DFT results

Ba2Ag3ZnAl4 intermetallic (P-4m2), neutral Ag-on-Al antisite defect (site 1 of 3), 40-atom simulation cell by HSE03 -> density of states within about 0.4 eV of the Fermi energy 0.541 states/eV per atom
LaH2Cl (R-3m), isolated sheet, 1 layer thick by r2SCAN+D4 -> electron affinity 3.85 eV
trirutile-type MgBi2O6, (001) slab, film thickness 4.9 Å by HSE -> electron affinity 5.44 eV
FeSi-type RuSi (P213), Ir substituting for Ru, 1 in 16 by HSE -> calculated gap between the highest occupied and lowest unoccupied levels 0.000 eV, total spin moment per cell 1 μB, highest spin moment of any atom 0.215 μB
RuPt7Al8 (Pm-3m) by LDA (remark: doubtful) -> density of states within about 0.4 eV of the Fermi energy 0.398 states/eV per atom
TiMoSSe3 (P-6m2), vanadium replacing Ti, sublattice concentration 1/6 by rev-vdW-DF2 -> density of states within about 0.4 eV of the Fermi energy 0.384 states/eV per atom, degree of spin polarisation around EF 10.30 %, total spin moment per cell 1.187 μB, highest spin moment of any atom 0.721 μB
GaAl4As4Sb (I-4m2) by GGA-PBEsol -> bulk modulus K 67 GPa
LuAP (LuAlO3) (Imma), neutral O vacancy defect (3-fold site), 40 atoms per supercell, pure elements as reference by MACE-MPA-0 (machine-learned potential) -> formation energy 7.29 eV
CsNa2Bi intermetallic (Pmmn) by LDA -> shear modulus (VRH average) 6.88 GPa, modulus of elasticity (Hill average) 17.54 GPa, Hill-averaged Poisson ratio 0.274
Y3Ir intermetallic (Pnma) by r2SCAN+SOC -> density of states within about 0.4 eV of the Fermi energy 0.932 states/eV per atom
Zr6SnBi2 intermetallic (P-62m), (10-10) slab, film thickness 13.3 Å by r²SCAN -> vacuum work function 3.62 eV
LaHS2 (P21/m), (100) slab, film thickness 15.6 Å by GGA-PBEsol -> ionization potential (IP) 5.67 eV
Sc4RhAu2Ag intermetallic (R-3m), (11-20) slab, film thickness 9.4 Å by HSE -> calculated band gap Eg 0.00 eV
scandium indium aluminum nitride ScInAl4N6 (Cm) by GGA-PBEsol -> avg. distance from Sc to its 4 NNs 2.048 Å, avg. distance from In to its 4 NNs 2.106 Å
TaNbC2 (P-1), neutral C vacancy (site 5 of 5), 32-atom cell by HSE -> density of states within about 0.4 eV of the Fermi energy 0.294 states/eV per atom
Ti3TaAl2N2 (P3m1), neutral Ta-on-Ti antisite (site 2 of 3), 32-atom cell by HSE -> density of states within about 0.4 eV of the Fermi energy 0.303 states/eV per atom